Computed values

compound	system	method	remark	impurity segregation energy with respect to the substitutional position in bulk Ru (negative = attractive) [eV]
Ag at the (21-31) twin boundary in hcp Ru	solute swapped for a Ru atom 2.4 Å from the plane of the boundary, one per 0.93 nm² of boundary area	DFT (r2SCAN)	this method missed its lab check	-0.44